First-principles data

Calculations on MgNi$_2$Y$_3$ in P4/mmm with DFT (r2SCAN) yield a reflectance (450 nm) of 44 %, a reflectance (550 nm) of 47 %, a reflectance (633 nm) of 48 % and a reflectance (650 nm) of 48 %.
Calculations on CuMg$_2$Pd$_3$ in P-3m1 with DFT (r2SCAN) yield a reflectance (450 nm) of 56 %, a reflectance (550 nm) of 58 %, a reflectance (633 nm) of 66 % and a reflectance (650 nm) of 67 %.
Calculations on Au4SnBi2Sb in I4/mmm with r2SCAN+rVV10 yield a reflectance (450 nm) of 84 %, a reflectance (550 nm) of 81 %, a reflectance (633 nm) of 80 % and a reflectance (650 nm) of 81 %.
With DFT (r2SCAN), we obtain for AsCePd in P6$_3$/mmc a reflectance (450 nm) of 40 %, a reflectance (550 nm) of 48 %, a reflectance (633 nm) of 52 % and a reflectance (650 nm) of 52 %.
Calculations on Ti2VMo in F-43m with DFT (r2SCAN) yield a reflectance (450 nm) of 51 %, a reflectance (550 nm) of 55 %, a reflectance (633 nm) of 58 % and a reflectance (650 nm) of 59 %.
Calculations on Mg2Co3Ga in P63/mmc with DFT (r2SCAN) yield a reflectance (450 nm) of 54 %, a reflectance (550 nm) of 51 %, a reflectance (633 nm) of 57 % and a reflectance (650 nm) of 59 %.
With DFT (r2SCAN), we obtain for B$_2$Fe$_2$Tm in I4/mmm a reflectance (450 nm) of 50 %, a reflectance (550 nm) of 55 %, a reflectance (633 nm) of 53 % and a reflectance (650 nm) of 52 %.
With DFT (r2SCAN), we obtain for Ag4Se in I4/m a reflectance (450 nm) of 46 %, a reflectance (550 nm) of 43 %, a reflectance (633 nm) of 45 % and a reflectance (650 nm) of 44 %.
Calculations on Mg5NiAg in P4/mmm with DFT (r2SCAN) yield a reflectance (450 nm) of 75 %, a reflectance (550 nm) of 72 %, a reflectance (633 nm) of 72 % and a reflectance (650 nm) of 72 %.
Calculations on Pd$_4$Zr$_3$ in R-3 with DFT (r2SCAN) yield a reflectance (450 nm) of 42 %, a reflectance (550 nm) of 43 %, a reflectance (633 nm) of 51 % and a reflectance (650 nm) of 53 %.
With DFT (r2SCAN), we obtain for Au$_6$Sn$_2$Sr in P4/mmm a reflectance (450 nm) of 65 %, a reflectance (550 nm) of 66 %, a reflectance (633 nm) of 57 % and a reflectance (650 nm) of 56 %.
With DFT (r2SCAN), we obtain for Ru$_2$Y$_3$Zn$_3$ in Cmcm a reflectance (450 nm) of 57 %, a reflectance (550 nm) of 58 %, a reflectance (633 nm) of 58 % and a reflectance (650 nm) of 57 %.